Calculated properties

- In₂Ga₃As₂N₃ (#5): PBE (remark: doubtful: it includes the strain energy of another functional's geometry) ΔE_mix vs. C2 In₂Ga₃As₅ and C2 In₂Ga₃N₅ 133.8 meV atom⁻¹